Simulation summary

transition-state theory on rev-vdW-DF2//r2SCAN+rVV10 predicts that the reaction Ru(cymene)(chd) → Ru(cymene)* + chd (Ru(cymene)(chd) = (1,3-cyclohexadiene)(p-cymene)ruthenium) on amorphous Si3N4 with surface densities of 4.3 NH2 and 4.3 NH per nm² (surface cell area 1.16 nm², p = 10 Pa) (remark: this method missed its lab check on sticking probabilities; a lower path may exist; its edge-sharing tetrahedra may be unusually reactive; one patch of a glass that a learned potential made; the slab has a lower form) has a log10 of the net rate per site in s⁻¹, ignoring competing reactions (150 °C) of -26.7 and a log10 of the net rate per site in s⁻¹, ignoring competing reactions (250 °C) of -22.0.
transition-state theory on r2SCAN+rVV10 predicts that the reaction F* + Hf(NEtMe)4 → NEtMe* + HfF(NEtMe)3 (Hf(NEtMe)4 = tetrakis(ethylmethylamido)hafnium) on amorphous Al2O3 with 7.2 F per nm² (2.22 nm² cell, gas at 10 Pa) (remark: this method missed its lab check on sticking probabilities; a lower path may exist; includes a rearrangement of the surface; one patch of a glass that a learned potential made; the saddle may be that of another motion; the slab has a lower form; with estimated vibrations) has a log10 of the net rate per site in s⁻¹, ignoring competing reactions (150 °C) of -19.7, a log10 of the net rate per site in s⁻¹, ignoring competing reactions (250 °C) of -13.5, a log10 of the net rate per site in s⁻¹, ignoring competing reactions (350 °C) of -9.3 and a log10 of the net rate per site in s⁻¹, ignoring competing reactions (450 °C) of -6.6.
transition-state theory on r2SCAN+rVV10 gives the reaction N-H* + Hf(MeCp)2Me(OMe) → N-Hf(MeCp)2Me* + MeOH (Hf(MeCp)2Me(OMe) = methoxo(methyl)bis(methylcyclopentadienyl)hafnium) on amorphous Si2N2O with 1.7 NH2, 3.4 OH and 3.4 NH per nm² (1.18 nm² cell, gas at 10 Pa) (remark: this method missed its lab check on sticking probabilities; its edge-sharing tetrahedra may be unusually reactive; one patch of a glass that a learned potential made; the slab has a lower form; with estimated vibrations) a log10 of the net rate per site in s⁻¹, ignoring competing reactions (150 °C) of -5.9, a log10 of the net rate per site in s⁻¹, ignoring competing reactions (250 °C) of -5.5, a log10 of the net rate per site in s⁻¹, ignoring competing reactions (350 °C) of -5.2 and a log10 of the net rate per site in s⁻¹, ignoring competing reactions (450 °C) of -5.0.
transition-state theory on rev-vdW-DF2//r2SCAN+rVV10 predicts that the reaction RuO4 → RuO3* + O* at a full inhibitor layer of methanesulfonic acid (bound by MeSO3H → CH3SO3* + ½ H2; 5.6 per nm²), less one molecule per cell, on clean (100)-oriented TiN surface (surface cell area 1.78 nm², p = 10 Pa) (remark: not checked against measurements; a higher saddle may lie on the way; no saddle was found; the product can fall back, so it assumes a further step that takes 1 s; the products lie above the transition state; with estimated vibrations) has a log10 of the net rate per site in s⁻¹, ignoring competing reactions (150 °C) of -18.7, a log10 of the net rate per site in s⁻¹, ignoring competing reactions (250 °C) of -15.1 and a log10 of the net rate per site in s⁻¹, ignoring competing reactions (350 °C) of -12.7.
transition-state theory on optB88-vdW//r2SCAN+rVV10 gives the reaction [C2H3O2]* + Mo(MeCp)(CO)2(NO) → [C2H3O2]Mo(MeCp)(CO)(NO)* + CO (Mo(MeCp)(CO)2(NO) = dicarbonyl(methylcyclopentadienyl)(nitrosyl)molybdenum) at a full inhibitor layer of acetic acid (bound by AcOH + OH* → C2H3O2* + H2O; 3.4 per nm²), less one molecule per cell, on OH-terminated amorphous SiO2 (4.1 OH nm⁻²) (surface cell area 1.45 nm², p = 10 Pa) (remark: not checked against measurements; from a constrained structure, not a true saddle; one patch of a glass that a learned potential made; the separated products may be too high; the slab has a lower form; with estimated vibrations) a log10 of the net rate per site in s⁻¹, ignoring competing reactions (150 °C) of -9.3, a log10 of the net rate per site in s⁻¹, ignoring competing reactions (250 °C) of -7.8 and a log10 of the net rate per site in s⁻¹, ignoring competing reactions (350 °C) of -6.7.
transition-state theory on r2SCAN+rVV10 predicts that the reaction MoO2(acac)2 → MoO(acac)2* + O* (MoO2(acac)2 = bis(acetylacetonato)dioxomolybdenum) on clean platinum (111) surface (surface cell area 1.67 nm², p = 10 Pa) (remark: this method missed its lab check on sticking probabilities; a higher saddle may lie on the way; an unconfirmed saddle; its electronic state is in doubt; the product can fall back, so it assumes a further step that takes 1 s; with estimated vibrations) has a log10 of the net rate per site in s⁻¹, ignoring competing reactions (150 °C) of -5.6, a log10 of the net rate per site in s⁻¹, ignoring competing reactions (250 °C) of -4.1, a log10 of the net rate per site in s⁻¹, ignoring competing reactions (350 °C) of -3.0 and a log10 of the net rate per site in s⁻¹, ignoring competing reactions (450 °C) of -3.5.
transition-state theory on optB88-vdW//r2SCAN+rVV10 gives the reaction Ru(cymene)(chd) → Ru(cymene)* + chd (Ru(cymene)(chd) = (1,3-cyclohexadiene)(p-cymene)ruthenium) on OH-terminated amorphous Ta2O5 (4.7 OH nm⁻²) (surface cell area 1.27 nm², p = 10 Pa) (remark: r2SCAN+rVV10 missed its lab check on sticking probabilities; a lower path may exist; one patch of a glass that a learned potential made; the slab has a lower form; with estimated vibrations) a log10 of the net rate per site in s⁻¹, ignoring competing reactions (150 °C) of -20.6, a log10 of the net rate per site in s⁻¹, ignoring competing reactions (250 °C) of -14.4, a log10 of the net rate per site in s⁻¹, ignoring competing reactions (350 °C) of -12.0 and a log10 of the net rate per site in s⁻¹, ignoring competing reactions (450 °C) of -10.4.
transition-state theory on optB88-vdW//r2SCAN+rVV10 predicts that the reaction Ru(tmm)(CO)3 → Ru(tmm)(CO)2* + CO* (Ru(tmm)(CO)3 = tricarbonyl(trimethylenemethane)ruthenium) at a full inhibitor layer of aniline (bound by aniline → C6H6N* + ½ H2; 3.9 per nm²) on bare Cu(100) (1.01 nm² cell, gas at 10 Pa) (remark: not checked against measurements; a surface atom is drawn up, over an unknown barrier; from a constrained structure, not a true saddle; the product can fall back, so it assumes a further step that takes 1 s; with estimated vibrations) has a log10 of the net rate per site in s⁻¹, ignoring competing reactions (150 °C) of -31.5, a log10 of the net rate per site in s⁻¹, ignoring competing reactions (250 °C) of -27.9 and a log10 of the net rate per site in s⁻¹, ignoring competing reactions (350 °C) of -25.5.
transition-state theory on HSE06-D3(BJ)//r2SCAN+rVV10 predicts that the reaction O-[C3H9Si]* + HfCl4 → O-HfCl3* + [C3H9Si]Cl at a full inhibitor layer of (dimethylamino)trimethylsilane (bound by SiMe3(NMe2) + H* → SiC3H9* + C2H7N; 2.8 per nm²), less one molecule per cell, on OH-covered wurtzite CoO(0001) (5.7 bridging OH/nm²) as a model for the native oxide on Co (surface cell area 1.40 nm², p = 10 Pa) (remark: not checked against measurements; a higher saddle may lie on the way; from a constrained structure, not a true saddle; with estimated vibrations) has a log10 of the net rate per site in s⁻¹, ignoring competing reactions (150 °C) of -17.0, a log10 of the net rate per site in s⁻¹, ignoring competing reactions (250 °C) of -11.2 and a log10 of the net rate per site in s⁻¹, ignoring competing reactions (350 °C) of -7.3.
transition-state theory on r2SCAN+rVV10 gives the reaction MoCp2H2 → MoH(C5H5)2* + H* (MoCp2H2 = bis(cyclopentadienyl)dihydridomolybdenum) at a full inhibitor layer of aniline (bound by aniline → C6H6N* + ½ H2; 2.7 per nm²) on clean tungsten (110) surface (surface cell area 1.48 nm², p = 10 Pa) (remark: not checked against measurements; a higher saddle may lie on the way; a spectator ligand has slipped on or left its metal; assumes that the H is carried off; from a constrained structure, not a true saddle; other bonds change too; the inhibitors move aside, over an unknown barrier; the top may be a constrained point on the way into the layer; with estimated vibrations) a log10 of the net rate per site in s⁻¹, ignoring competing reactions (150 °C) of -2.5, a log10 of the net rate per site in s⁻¹, ignoring competing reactions (250 °C) of -2.2 and a log10 of the net rate per site in s⁻¹, ignoring competing reactions (350 °C) of -2.0.
transition-state theory on r2SCAN+rVV10 predicts that the reaction CoCp(CO)2 → C7H4CoO2* + H* (by C-H scission; CoCp(CO)2 = dicarbonyl(cyclopentadienyl)cobalt) at a full inhibitor layer of acetic acid (bound by AcOH → C2H3O2* + ½ H2; 7.6 per nm²) on clean ruthenium (0001) surface (surface cell area 1.57 nm², p = 10 Pa) (remark: not checked against measurements; a structure isn't fully relaxed; a surface atom is drawn up, over an unknown barrier; from a constrained structure, not a true saddle; the final products' energy is unknown; the inhibitors move aside, over an unknown barrier; with estimated vibrations) has a log10 of the net rate per site in s⁻¹, ignoring competing reactions (150 °C) of -71.4, a log10 of the net rate per site in s⁻¹, ignoring competing reactions (250 °C) of -58.1 and a log10 of the net rate per site in s⁻¹, ignoring competing reactions (350 °C) of -49.0.
transition-state theory on HSE06-D3(BJ)//r2SCAN+rVV10 predicts that the reaction O-H* + Ru(cymene)(chd) → O-Ru(cymene)(chd·H)* (Ru(cymene)(chd) = (1,3-cyclohexadiene)(p-cymene)ruthenium) on hydroxylated monoclinic ZrO2(-111), with 4.5 bridging OH per nm² (1.33 nm² cell, gas at 10 Pa) (remark: r2SCAN+rVV10 missed its lab check on sticking probabilities; a lower path may exist; the product can fall back, so it assumes a further step that takes 1 s; the saddle may be that of another motion; with estimated vibrations) has a log10 of the net rate per site in s⁻¹, ignoring competing reactions (150 °C) of -13.8, a log10 of the net rate per site in s⁻¹, ignoring competing reactions (250 °C) of -12.8, a log10 of the net rate per site in s⁻¹, ignoring competing reactions (350 °C) of -13.2 and a log10 of the net rate per site in s⁻¹, ignoring competing reactions (450 °C) of -13.4.
transition-state theory on rev-vdW-DF2//r2SCAN+rVV10 gives the reaction MoF6 → MoF5* + F* (opening one of the surface's Si-Ge bonds) on (2×1)-reconstructed Si0.5Ge0.5(100) with each dimer atom capped by one H (surface cell area 1.22 nm², p = 10 Pa) (remark: this method missed its lab check on sticking probabilities; a spin crossing wasn't calculated; an electron probably moves on adsorption; from a constrained structure, not a true saddle; its electronic state is in doubt; one random arrangement of the alloy; the path was followed in a higher electronic state; the product can fall back, so it assumes a further step that takes 1 s; with estimated vibrations) a log10 of the net rate per site in s⁻¹, ignoring competing reactions (150 °C) of -8.2, a log10 of the net rate per site in s⁻¹, ignoring competing reactions (250 °C) of -9.1, a log10 of the net rate per site in s⁻¹, ignoring competing reactions (350 °C) of -9.8 and a log10 of the net rate per site in s⁻¹, ignoring competing reactions (450 °C) of -10.2.
transition-state theory on ωB97M-V//r2SCAN+rVV10 gives the reaction O-H* + Ru(tmm)(CO)3 → O-Ru(CO)3(tmm·H)* (Ru(tmm)(CO)3 = tricarbonyl(trimethylenemethane)ruthenium) on hydroxylated hexagonal La2O3(0001) slab with a surface OH concentration of 10.0 nm⁻² (surface cell area 1.20 nm², p = 10 Pa) (remark: r2SCAN+rVV10 missed its lab check on sticking probabilities; includes a rearrangement of the surface; the product can fall back, so it assumes a further step that takes 1 s; the saddle may be that of another motion; the slab has a lower form; the surface has many forms, and lower ones may exist; with estimated vibrations) a log10 of the net rate per site in s⁻¹, ignoring competing reactions (150 °C) of -14.1, a log10 of the net rate per site in s⁻¹, ignoring competing reactions (250 °C) of -14.3, a log10 of the net rate per site in s⁻¹, ignoring competing reactions (350 °C) of -14.5 and a log10 of the net rate per site in s⁻¹, ignoring competing reactions (450 °C) of -14.5.
transition-state theory on rev-vdW-DF2//r2SCAN+rVV10 gives the reaction [C4H9S]* + Hf(NO3)4 → NO3* + [C4H9S]Hf(NO3)3 at a full inhibitor layer of butanethiol (bound by BuSH + OH* → C4H9S* + H2O; 3.3 per nm²), less one molecule per cell, on OH-terminated amorphous HfO2 (6.7 OH nm⁻²) (surface cell area 1.19 nm², p = 10 Pa) (remark: not checked against measurements; no saddle was found; one patch of a glass that a learned potential made; the products lie above the transition state; with estimated vibrations) a log10 of the net rate per site in s⁻¹, ignoring competing reactions (150 °C) of -5.8, a log10 of the net rate per site in s⁻¹, ignoring competing reactions (250 °C) of -2.9 and a log10 of the net rate per site in s⁻¹, ignoring competing reactions (350 °C) of -1.6.
transition-state theory on optB88-vdW//r2SCAN+rVV10 predicts that the reaction Hf(NMe2)4 → Hf(NMe2)3* + NMe2* (Hf(NMe2)4 = tetrakis(dimethylamido)hafnium) at a full inhibitor layer of (dimethylamino)trimethylsilane (bound by SiMe3(NMe2) → SiC5H14N* + ½ H2; 1.9 per nm²) on bare cubic TaN(100), distorted (1.54 nm² cell, gas at 10 Pa) (remark: not checked against measurements; from a constrained structure, not a true saddle; its electronic state is in doubt; the ideal slab's distortion is peculiar to this cell; the product can fall back, so it assumes a further step that takes 1 s; the top is only an upper limit; the top may be a constrained point on the way into the layer; the top of the way in, as none of the reaction's own was located; with estimated vibrations) has a log10 of the net rate per site in s⁻¹, ignoring competing reactions (150 °C) of -14.3, a log10 of the net rate per site in s⁻¹, ignoring competing reactions (250 °C) of -15.8 and a log10 of the net rate per site in s⁻¹, ignoring competing reactions (350 °C) of -16.8.
transition-state theory on rev-vdW-DF2//r2SCAN+rVV10 predicts that the reaction O-[C6H11]* + MoO2Cl2 → O-MoOCl2(O[C6H11])* at a full inhibitor layer of 3-hexyne (bound by hexyne + H* → C6H11*; 2.7 per nm²), less one molecule per cell, on native oxide of tungsten, modeled as amorphous WO3 with 4.1 OH per nm² (surface cell area 1.46 nm², p = 10 Pa) (remark: not checked against measurements; one patch of a glass that a learned potential made; the product can fall back, so it assumes a further step that takes 1 s; with estimated vibrations) has a log10 of the net rate per site in s⁻¹, ignoring competing reactions (250 °C) of -16.5, a log10 of the net rate per site in s⁻¹, ignoring competing reactions (400 °C) of -13.2 and a log10 of the net rate per site in s⁻¹, ignoring competing reactions (550 °C) of -12.9.
transition-state theory on rev-vdW-DF2//r2SCAN+rVV10 gives the reaction Hf(NMe2)4 → C8H23HfN4* + H* (by C-H scission; Hf(NMe2)4 = tetrakis(dimethylamido)hafnium) at a full inhibitor layer of butylphosphonic acid (bound by BuPO3H2 → PC4H10O3* + H*; 3.8 per nm²), less one molecule per cell, on bare C54-TiSi2(001) (1.57 nm² cell, gas at 10 Pa) (remark: not checked against measurements; assumes that the H is carried off; the slab has a lower form; with estimated vibrations) a log10 of the net rate per site in s⁻¹, ignoring competing reactions (150 °C) of -11.5, a log10 of the net rate per site in s⁻¹, ignoring competing reactions (250 °C) of -10.7 and a log10 of the net rate per site in s⁻¹, ignoring competing reactions (350 °C) of -10.1.
transition-state theory on optB88-vdW//r2SCAN+rVV10 gives the reaction [C4H9S]* + Ru(EtCp)2 → EtCp* + [C4H9S]Ru(EtCp) (Ru(EtCp)2 = bis(ethylcyclopentadienyl)ruthenium) at a full inhibitor layer of butanethiol (bound by BuSH → C4H9S* + ½ H2; 6.5 per nm²) on clean (110)-oriented NiAl surface (surface cell area 0.92 nm², p = 10 Pa) (remark: not checked against measurements; a surface atom is drawn up, over an unknown barrier; an inhibitor lifts off the surface, over an unknown barrier; crowded by its periodic images; from a constrained structure, not a true saddle; the final products' energy is unknown; with estimated vibrations) a log10 of the net rate per site in s⁻¹, ignoring competing reactions (150 °C) of -41.4, a log10 of the net rate per site in s⁻¹, ignoring competing reactions (250 °C) of -33.6 and a log10 of the net rate per site in s⁻¹, ignoring competing reactions (350 °C) of -28.2.
transition-state theory on rev-vdW-DF2//r2SCAN+rVV10 predicts that the reaction Ru(C6H6)(chd·H)* + H2 → RuH(C6H6)* + chd·H2 on amorphous TiO2 carrying chemisorbed O-Ru(C6H6)(chd·H)* (from Ru(C6H6)(chd) + O-H*, H added to chd), 4.1 OH per nm² (surface cell area 1.46 nm², p = 10 Pa) (remark: not checked against measurements; a lower path may exist; one patch of a glass that a learned potential made) has a log10 of the net rate per site in s⁻¹, ignoring competing reactions (150 °C) of -7.7, a log10 of the net rate per site in s⁻¹, ignoring competing reactions (250 °C) of -5.3, a log10 of the net rate per site in s⁻¹, ignoring competing reactions (350 °C) of -3.6 and a log10 of the net rate per site in s⁻¹, ignoring competing reactions (450 °C) of -2.4.
transition-state theory on optB88-vdW//r2SCAN+rVV10 predicts that the reaction Hf(NMe2)4 → HfC6H18N3* + C2H5N* + H* (in which further bonds part too; Hf(NMe2)4 = tetrakis(dimethylamido)hafnium) on clean tantalum (110) surface (surface cell area 1.23 nm², p = 10 Pa) (remark: r2SCAN+rVV10 missed its lab check on sticking probabilities; crowded by its periodic images; other bonds change too; with estimated vibrations) has a log10 of the net rate per site in s⁻¹, ignoring competing reactions (150 °C) of 4.1, a log10 of the net rate per site in s⁻¹, ignoring competing reactions (250 °C) of 4.1, a log10 of the net rate per site in s⁻¹, ignoring competing reactions (350 °C) of 4.0 and a log10 of the net rate per site in s⁻¹, ignoring competing reactions (450 °C) of 4.0.
transition-state theory on optB88-vdW//r2SCAN+rVV10 gives the reaction [C6H6N]* + Ru(tmm)(CO)3 → [C6H6N]Ru(tmm)(CO)2* + CO (Ru(tmm)(CO)3 = tricarbonyl(trimethylenemethane)ruthenium) at a full inhibitor layer of aniline (bound by aniline + OH* → C6H6N* + H2O; 2.7 per nm²), less one molecule per cell, on amorphous MoO3 with an OH density of 4.1 nm⁻², as a model of native Mo oxide (surface cell area 1.46 nm², p = 10 Pa) (remark: not checked against measurements; a structure isn't fully relaxed; from a constrained structure, not a true saddle; one patch of a glass that a learned potential made; with estimated vibrations) a log10 of the net rate per site in s⁻¹, ignoring competing reactions (150 °C) of -15.7, a log10 of the net rate per site in s⁻¹, ignoring competing reactions (250 °C) of -12.6 and a log10 of the net rate per site in s⁻¹, ignoring competing reactions (350 °C) of -10.7.